Calculated properties

When CaSrCs₂Cl₆ [Fm3̄m, no. 225] is calculated with r2SCAN+rVV10, the energy separation between the two highest valence bands is 0.00 eV.
We ran DFT-r2SCAN on LiTiCoSi [F-43m] and found that its ΔE_hull is 0.0 meV atom⁻¹, its cohesion energy is 4.50 eV per atom and its D_calc is 5.08 g/cm^3.